First-principles data

## H-terminated Si(110) (one H per surface Si atom), etch step (*Si)SiF3 + HF(g) + HF(g) → *SiH + HF(g) + SiF4(g) (HF breaking the last Si-Si back bond, with a second HF as the proton's relay; once the site has reacted with 2 HF), cell area 1.25 nm²
transition-state theory on HSE06-D3(BJ)//r²SCAN+rVV10 with a ωB97M-V cluster correction results
remark: r2SCAN+rVV10 missed its lab check on barriers
log10 of the rate constant of crossing the barrier in s⁻¹ (from the adsorbed state, 25 °C): -18.8
log10 of the rate constant of crossing the barrier in s⁻¹ (from the adsorbed state, 250 °C): -5.0
log10 of the rate constant of crossing the barrier in s⁻¹ (from the adsorbed state, 600 °C): 2.4

## α-cristobalite SiO2(101) surface with a single-silanol density of 4.9 nm⁻², reaction O-SiH2(NHtBu)* + H2O + H2O → O-SiH2(OH)* + tBuNH2 + H2O (co-reactant's ligand exchange; following O-H* + SiH2(NHtBu)2 → O-SiH2(NHtBu)* + tBuNH2; the grafted Si is bonded to one O of the surface), 1.63 nm² supercell
transition-state theory on ωB97M-V//r²SCAN+rVV10 results
remark: r2SCAN+rVV10 missed its lab check on barriers; a higher saddle may lie on the way; a lower path may exist; the products lie above the transition state
log10 of the rate constant of crossing the barrier in s⁻¹ (from the adsorbed state, 100 °C): -0.8
log10 of the rate constant of crossing the barrier in s⁻¹ (from the adsorbed state, 200 °C): 1.7
log10 of the rate constant of crossing the barrier in s⁻¹ (from the adsorbed state, 300 °C): 3.4
log10 of the rate constant of crossing the barrier in s⁻¹ (from the adsorbed state, 400 °C): 4.5

## clean Si(001)-(2×1), reaction H2O(g) → OH* + H* (dissociative adsorption) at neighbouring atoms of two dimers in one row (bare Ge and bare Ge), 2.36 nm² supercell
transition-state theory on HSE06-D3(BJ)//r²SCAN+rVV10 results
remark: r2SCAN+rVV10 missed its lab check on barriers; a state with two lone dangling bonds may have a lower, spin-polarized form; the adsorbed state is at another site
log10 of the rate constant of crossing the barrier in s⁻¹ (from the adsorbed state, 400 °C): 4.4
log10 of the rate constant of crossing the barrier in s⁻¹ (from the adsorbed state, 600 °C): 6.2
log10 of the rate constant of crossing the barrier in s⁻¹ (from the adsorbed state, 800 °C): 7.4
log10 of the rate constant of crossing the barrier in s⁻¹ (from the adsorbed state, 1000 °C): 8.2